Crystal	Method	Remark	p-SBH [eV]
monoclinic TiO(201) deposited on tetragonal Bi2O2Te(103)	r2SCAN+rVV10 with HSE06 band edges	this method failed a lab check: a barrier's change between two metals on one substrate	0.340